Simulation summary

| Formula | Symmetry | System | Functional | Remark | Surface energy σ [J/m2] |
|---|---|---|---|---|---|
| ordered Ge$_{0.25}$Si$_{0.75}$O$_2$ | Cmmm | (100) slab, 9.1 Å thick film | r²SCAN | doubtful: it includes the strain energy of another functional's geometry | 1.50 |
| Al$_2$NiTa | I$\bar{4}$m2 | (100) slab, 5.6 Å thick film | WC | doubtful: it includes the strain energy of another functional's geometry | 2.10 |
| Ge$_2$Pd$_6$Si | P$\bar{6}$2m | (10$\bar{1}$0) slab, 11.6 Å thick film | LDA | doubtful: it includes the strain energy of another functional's geometry | 1.65 |
| Ge$_2$Si$_6$VW$_3$ | C2/m | (100) slab, 11.8 Å thick film | PET-OMAD-S (machine-learned potential) | - | 2.18 |
| PtPdSi | C2/m | (100) surface, 9.8 Å film | SevenNet-l3i5 (machine-learned potential) | doubtful | 1.16 |
| Cd2Zn2Se3Te | Cm | (010) surface, 8.4 Å film | GGA-PBEsol | - | 0.24 |
| wurtzite CdS | P6$_3$mc | (11$\bar{2}$0) slab, 8.4 Å thick film | r²SCAN | - | 0.42 |
| Mo$_3$NbTa | R3m | (11$\bar{2}$0) slab, 9.1 Å thick film | revPBE | doubtful: it includes the strain energy of another functional's geometry | 2.67 |